Computed values

When the (10-10) facet of MnBi (manganese bismuth) in P6<sub>3</sub>/mmc (14.6-Å-thick slab) is calculated with DFT-r2SCAN (remark: doubtful), the spin polarisation near the Fermi level is -10.94 %. We ran DFT-PBEsol on the (311) facet of fcc cobalt (13.8-Å-thick slab) and found that its spin polarisation near the Fermi level is -73.47 % and its largest spin moment on one atom is 1.890 μB.